First-principles data

Within r2SCAN, a Zn atom (bonded to 3 O and 1 H; to 4 O without the defect; 1.74 Å from the defect) at an O vacancy holding two H (charge +2; as one H on metal and a hydroxyl; the missing O was bonded to 4 Zn; nearest metals Zn at 1.9 Å, Zn at 2.0 Å, Zn at 2.4 Å, Zn at 2.7 Å and Zn at 3.5 Å) in non-crystalline Ga-Zn oxide of metal composition Ga:Zn = 1:5 (remark: not checked against measurements; a learned potential made the glass; without the cell's charged background, about 0.2 eV higher per unit of positive charge; with the core hole its sign may differ) is found to have a Zn 1s BE shift (initial state only) vs. mean Zn BE of the defect-free film of 0.77 eV and a Zn 1s binding energy shift without final-state effects, relative to the same atom in the absence of the defect of 1.07 eV.

A Zn atom (bonded to 4 O; 2.44 Å from the defect) at interstitial H (charge -1; as a hydroxyl; nearest metals Zn at 2.4 Å, Zn at 2.4 Å, Zn at 2.5 Å, Zn at 2.6 Å and Ga at 2.7 Å) in amorphous Ga-Zn oxide (Ga:Zn = 1:1) was studied in r2SCAN (remark: not checked against measurements; a learned potential made the glass; metals trap two of the electrons; includes a lasting rearrangement of the glass; without the cell's charged background, about 0.2 eV higher per unit of positive charge; with the core hole its sign may differ), where its Zn 1s BE shift (initial state only) vs. mean Zn BE of the defect-free film equals 0.04 eV and its Zn 1s binding energy shift without final-state effects, relative to the same atom in the absence of the defect equals 0.18 eV.

A Zn atom (bonded to 4 O; 3.15 Å from the defect) at an O vacancy holding two H (charge 0; as two H on metals; the missing O was bonded to 4 Zn; nearest metals Zn at 1.7 Å, Zn at 2.0 Å, Zn at 2.5 Å, Zn at 3.1 Å and Zn at 3.4 Å) in amorphous In-Zn oxide (In:Zn = 1:3) was studied in r2SCAN (remark: not checked against measurements; a learned potential made the glass; includes a lasting rearrangement of the glass; with the core hole its sign may differ), where its Zn 1s BE shift (initial state only) vs. mean Zn BE of the defect-free film equals -0.33 eV and its Zn 1s binding energy shift without final-state effects, relative to the same atom in the absence of the defect equals 0.15 eV.

Within r2SCAN, a Zn atom (bonded to 3 O; to 4 O without the defect; 2.55 Å from the defect) at an O vacancy holding one H (charge +1; as H on metal; the missing O was bonded to 1 Ga and 3 Zn; nearest metals Ga at 1.9 Å, Zn at 2.0 Å, Zn at 2.5 Å, Zn at 2.6 Å and Zn at 3.5 Å) in non-crystalline Ga-Zn oxide of metal composition Ga:Zn = 1:2 (remark: not checked against measurements; a learned potential made the glass; without the cell's charged background, about 0.2 eV higher per unit of positive charge; with the core hole its sign may differ) is found to have a Zn 1s BE shift (initial state only) vs. mean Zn BE of the defect-free film of 0.60 eV and a Zn 1s binding energy shift without final-state effects, relative to the same atom in the absence of the defect of 0.36 eV.

Within r2SCAN, a Zn atom (bonded to 4 O; 3.32 Å from the defect) at interstitial H (charge -1; as a hydroxyl; nearest metals Zn at 2.7 Å, In at 2.7 Å, Zn at 2.8 Å, Zn at 3.1 Å and Zn at 3.1 Å) in amorphous In-Zn oxide (In:Zn = 1:2) (remark: not checked against measurements; a learned potential made the glass; it may ionize in a larger cell; metals trap two of the electrons, and in HSE06 such forms are almost never as stable as charge +1; includes a lasting rearrangement of the glass; without the cell's charged background, about 0.2 eV higher per unit of positive charge; with the core hole its sign may differ) is found to have a Zn 1s BE shift (initial state only) vs. mean Zn BE of the defect-free film of -0.58 eV and a Zn 1s binding energy shift without final-state effects, relative to the same atom in the absence of the defect of 0.01 eV.

Within r2SCAN, a Zn atom (bonded to 5 O; to 4 O without the defect; 2.73 Å from the defect) at interstitial H (charge -1; as a hydroxyl; nearest metals Ga at 2.5 Å, Zn at 2.5 Å, Ga at 2.5 Å, Ga at 2.5 Å and Ga at 2.7 Å) in amorphous In-Ga-Zn oxide (In:Ga:Zn = 1:4:1) (remark: not checked against measurements; a learned potential made the glass; metals trap two of the electrons, and in HSE06 such forms are almost never as stable as charge +1; includes a lasting rearrangement of the glass; without the cell's charged background, about 0.2 eV higher per unit of positive charge; with the core hole its sign may differ) is found to have a Zn 1s BE shift (initial state only) vs. mean Zn BE of the defect-free film of 0.02 eV and a Zn 1s binding energy shift without final-state effects, relative to the same atom in the absence of the defect of -0.05 eV.

A Zn atom (neighbours O at 2.01, 2.03, 2.05, 2.08, 2.39 and 2.40 Å; nearest metal In at 3.11 Å; 3.78 Å from the defect) at an O vacancy (charge +2; the missing O was bonded to 2 In and 2 Zn; nearest metals Zn at 1.8 Å, Zn at 2.0 Å, In at 2.4 Å, In at 2.4 Å and Ga at 3.1 Å) in amorphous indium gallium zinc oxide with an atomic ratio of In:Ga:Zn = 5:1:3 was studied in r2SCAN (remark: not checked against measurements; a learned potential made the glass; includes a lasting rearrangement of the glass; without the cell's charged background, about 0.2 eV higher per unit of positive charge; with the core hole its sign may differ), where its Zn 1s BE shift (initial state only) vs. mean Zn BE of the defect-free film equals -0.19 eV and its Zn 1s binding energy shift without final-state effects, relative to the same atom in the absence of the defect equals -0.53 eV.

A Zn atom (bonded to 4 O and 1 H; to 4 O without the defect; 1.77 Å from the defect) at an O vacancy holding one H (charge -1; as H on metal; the missing O was bonded to 1 In, 1 Ga and 2 Zn; nearest metals Ga at 1.8 Å, Zn at 2.1 Å, In at 2.4 Å, Zn at 2.7 Å and Ga at 3.2 Å) in amorphous indium gallium zinc oxide with an atomic ratio of In:Ga:Zn = 3:2:1 was studied in r2SCAN (remark: not checked against measurements; a learned potential made the glass; it may ionize in a larger cell; metals trap two of the electrons, and in HSE06 such forms are almost never as stable as charge +1; without the cell's charged background, about 0.2 eV higher per unit of positive charge; with the core hole its sign may differ), where its Zn 1s BE shift (initial state only) vs. mean Zn BE of the defect-free film equals 0.43 eV and its Zn 1s binding energy shift without final-state effects, relative to the same atom in the absence of the defect equals 0.06 eV.

Within r2SCAN, a Zn atom (bonded to 4 O; 3.59 Å from the defect) at an O vacancy (charge 0; the missing O was bonded to 2 In and 2 Zn; nearest metals In at 1.7 Å, Zn at 1.9 Å, Zn at 2.1 Å, In at 2.9 Å and Zn at 3.2 Å) in non-crystalline In-Zn oxide of metal composition In:Zn = 1:5 (remark: not checked against measurements; a learned potential made the glass; it may ionize in a larger cell; with the core hole its sign may differ) is found to have a Zn 1s BE shift (initial state only) vs. mean Zn BE of the defect-free film of 0.19 eV and a Zn 1s binding energy shift without final-state effects, relative to the same atom in the absence of the defect of 0.01 eV.

Within r2SCAN, a Zn atom (neighbours O at 2.02, 2.04, 2.14 and 2.38 Å; H at 1.65 Å; nearest metal Ga at 2.82 Å; 1.65 Å from the defect) at an O vacancy with one H 2.3 Å away (charge -1; as H on metal; the missing O was bonded to 2 In and 1 Ga; the metals nearest to the vacant site are Ga at 1.4 Å, In at 1.8 Å, In at 2.2 Å, Ga at 3.3 Å and Zn at 3.5 Å) in InGaZnO₄ (amorphous, quench rate = 3 K/ps) (remark: not checked against measurements; a learned potential made the glass; metals trap two of the electrons, and in HSE06 such forms are almost never as stable as charge +1; without the cell's charged background, about 0.2 eV higher per unit of positive charge; with the core hole its sign may differ) is found to have a Zn 1s BE shift (initial state only) vs. mean Zn BE of the defect-free film of 0.25 eV and a Zn 1s binding energy shift without final-state effects, relative to the same atom in the absence of the defect of -0.13 eV.

Within r2SCAN, a Zn atom (bonded to 4 O; 3.82 Å from the defect) at an O vacancy (charge +2; the missing O was bonded to 2 In and 2 Ga; nearest metals Ga at 2.4 Å, In at 2.5 Å, Ga at 2.6 Å, In at 2.9 Å and In at 3.6 Å) in amorphous indium gallium zinc oxide with an atomic ratio of In:Ga:Zn = 2:3:1 (remark: not checked against measurements; a learned potential made the glass; without the cell's charged background, about 0.2 eV higher per unit of positive charge; with the core hole its sign may differ) is found to have a Zn 1s BE shift (initial state only) vs. mean Zn BE of the defect-free film of -0.14 eV and a Zn 1s binding energy shift without final-state effects, relative to the same atom in the absence of the defect of 0.15 eV.

Within r2SCAN, a Zn atom (bonded to 4 O; 2.49 Å from the defect) at interstitial H (charge -1; as a hydroxyl; nearest metals Zn at 2.5 Å, Zn at 2.5 Å, Ga at 2.6 Å, Ga at 2.6 Å and Ga at 2.9 Å) in amorphous indium gallium zinc oxide with an atomic ratio of In:Ga:Zn = 1:2:1 (remark: not checked against measurements; a learned potential made the glass; metals trap two of the electrons, and in HSE06 such forms are almost never as stable as charge +1; includes a lasting rearrangement of the glass; without the cell's charged background, about 0.2 eV higher per unit of positive charge; with the core hole its sign may differ) is found to have a Zn 1s BE shift (initial state only) vs. mean Zn BE of the defect-free film of -0.50 eV and a Zn 1s binding energy shift without final-state effects, relative to the same atom in the absence of the defect of -0.43 eV.

Within r2SCAN, a Zn atom (bonded to 4 O; 2.51 Å from the defect) at interstitial H (charge -1; as a hydroxyl; nearest metals Zn at 2.5 Å, Zn at 2.6 Å, In at 2.7 Å, In at 2.7 Å and In at 2.8 Å) in amorphous In-Zn oxide (In:Zn = 5:1) (remark: not checked against measurements; a learned potential made the glass; it may ionize in a larger cell; metals trap two of the electrons, and in HSE06 such forms are almost never as stable as charge +1; without the cell's charged background, about 0.2 eV higher per unit of positive charge; with the core hole its sign may differ) is found to have a Zn 1s BE shift (initial state only) vs. mean Zn BE of the defect-free film of 0.07 eV and a Zn 1s binding energy shift without final-state effects, relative to the same atom in the absence of the defect of 0.07 eV.